Q: What does r2SCAN give for Co2NiPtAl4 (R-3m)?
A: The EFG asymmetry parameter η at the Pt site is 0.00.

Task: estimate the r2SCAN result for Gd3Mg3HgGa2 (No. 189).
Answer: EFG asymmetry parameter η at the Mg site 0.27

Q: What does r2SCAN give for La4Ag2S (No. 12)?
A: The EFG asymmetry parameter η at the Ag site is 0.07, the Vzz at the S nucleus is 0.66 ×10²¹ V/m², the EFG asymmetry parameter η at the S site is 0.40, the absolute value of eQV_zz/h at the sulfur nucleus is 1.10 MHz and the highest S NQR frequency is 0.566 MHz.

Q: What does r2SCAN give for Ag2Au8Bi (C2/m)?
A: The EFG asymmetry parameter η at the Bi site is 0.02.

Task: estimate the r2SCAN result for Fe2IrPt5 (Pbam).
Answer: EFG asymmetry parameter η at the Fe site 0.78, Vzz at the Ir nucleus -5.84 ×10²¹ V/m², EFG asymmetry parameter η at the Ir site 0.20, absolute value of eQV_zz/h at the iridium nucleus 115 MHz and highest Ir NQR frequency 58.0 MHz

Task: estimate the r2SCAN result for MgPd2Pt4 (No. 12).
Answer: EFG asymmetry parameter η at the Pd site 0.09

Task: estimate the r2SCAN result for ZrAgAu (No. 44).
Answer: EFG asymmetry parameter η at the Ag site 0.58

Q: What does r2SCAN give for VAgAu4 (Pmmm)?
A: The EFG asymmetry parameter η at the V site is 0.89.

Task: estimate the r2SCAN result for Sr2CuAu4Ge3 (P-4m2).
Answer: EFG asymmetry parameter η at the Sr site 0.10

Q: What does r2SCAN give for FePt3Ga (No. 15)?
A: The EFG asymmetry parameter η at the Fe site is 0.11.

Q: What does r2SCAN give for La6AuZn (I4/mmm)?
A: The EFG asymmetry parameter η at the Zn site is 0.00.

Task: estimate the r2SCAN result for LiBaPt2Sn2 (No. 164).
Answer: EFG asymmetry parameter η at the Pt site 0.00

Q: What does r2SCAN give for Sc4NBrCl4 (No. 12)?
A: The EFG asymmetry parameter η at the N site is 0.12.

Q: What does r2SCAN give for LaPt2B (P6222)?
A: The EFG asymmetry parameter η at the La site is 0.21, the Vzz at the Pt nucleus is 27.0 ×10²¹ V/m² and the EFG asymmetry parameter η at the Pt site is 0.57.

Task: estimate the r2SCAN result for LaAuGa2 (Cmcm).
Answer: EFG asymmetry parameter η at the La site 0.04, Vzz at the Au nucleus 1.74 ×10²¹ V/m² and EFG asymmetry parameter η at the Au site 0.20

Task: estimate the r2SCAN result for LaAuCd (No. 189).
Answer: EFG asymmetry parameter η at the La site 0.33

Task: estimate the r2SCAN result for FeNi2Ir (No. 59).
Answer: EFG asymmetry parameter η at the Fe site 0.49

Task: estimate the r2SCAN result for Na3Ag3HgF8 (No. 166).
Answer: EFG asymmetry parameter η at the Na site 0.10

Q: What does r2SCAN give for Hf2Co2Pt (No. 127)?
A: The EFG asymmetry parameter η at the Hf site is 0.42 and the EFG asymmetry parameter η at the Co site is 0.00.

Q: What does r2SCAN give for HfPt2Al3 (Pmc21)?
A: The EFG asymmetry parameter η at the Hf site is 0.17.

Q: What does r2SCAN give for Y3AuAl3Sn2 (No. 189)?
A: The EFG asymmetry parameter η at the Y site is 0.82, the Vzz at the Au nucleus is -7.62 ×10²¹ V/m², the EFG asymmetry parameter η at the Au site is 0.00, the absolute value of eQV_zz/h at the gold nucleus is 101 MHz and the highest Au NQR frequency is 50.4 MHz.

Task: estimate the r2SCAN result for CoRuIr6 (No. 123).
Answer: EFG asymmetry parameter η at the Ru site 0.82

Task: estimate the r2SCAN result for CrMnPt2 (Pmmm).
Answer: EFG asymmetry parameter η at the Mn site 0.08

Task: estimate the r2SCAN result for Ti4Fe3Pt (No. 123).
Answer: EFG asymmetry parameter η at the Ti site 0.35, highest Ti NQR frequency 0.058 MHz, Vzz at the Pt nucleus 3.17 ×10²¹ V/m² and EFG asymmetry parameter η at the Pt site 0.00